{"formula": "bare NiSi(010), in the setting Pnma, whose b is the shortest axis", "case": "surface Ni atom (bonded to 4 Si, and to 2 C of the adsorbate; 0.2 Å above the adsorbate-free surface's top heavy atom) beside reacted Pt(MeCp)Me3 (split into C2H6Pt (on Ni and Si), C6H7 (on Ni and Si) and CH3 (on Si)), coverage 0.89 per nm²", "xc": "RPBE ΔSCF on r²SCAN+rVV10 geometries", "remark": "its lab check passed, but had no case like this; the thin slab distorts; the surface is metastable, as it has a lower form; other products may be lower", "XPS chemical shift of Ni 2p3/2 from the substrate component [eV]": -0.72}